Computed values

1. Mo(110), with half a layer of O in threefold hollows (2×1), C atom (bonded to 3 H and C; one of 4 alike) of intact adsorbed Si(OEt)4, coverage 0.89 per nm²: r²SCAN+rVV10 (remark: at best metastable, as a reacted form is lower) interatomic distance between bonded C and H atoms 1.09 Å, length of the C–C bond 1.51 Å, vertical position with respect to the top non-H surface atom prior to adsorption 3.2 Å